Calculated properties

HSE06 gives a neutral Si-on-Al antisite in Al2Si2O7 in P21/c (44-atom cell, from the pure elements) (remark: doubtful: it includes the strain energy of another functional's geometry) a formation energy of 4.7 eV.
r²SCAN predicts that the neutral point defect Ru(P) in tetragonal BaRu₂BP in I4mm, no. 107 (relative to the pure elements, supercell of 25 atoms) has a formation energy of 5.8 eV.